DFT results

| Compound | Method | Remark | Reaction energy (each species adsorbed separately) [eV] |
|---|---|---|---|
| the reaction CCC* → C2* + C* on Ni-terminated δ-Ni2Si(100) (axes b < a < c) | RPBE//rev-vdW-DF2 | not checked against measurements | 0.16 |